dissociative electron attachment to gas-phase WO2Cl2 yielding WO2Cl⁻ + Cl / ωB97M-V//ωB97X-D3(BJ) (remark: not checked against measurements) / reaction threshold energy from thermochemistry at 0 K: 1.92 eV
gas-phase dissociative electron attachment e⁻ + GeMeBr3 → GeBr3 + CH3⁻ / B2GP-PLYP-D3(BJ)//ωB97X-D3(BJ) (remark: not checked against measurements) / reaction threshold energy from thermochemistry at 0 K: 3.20 eV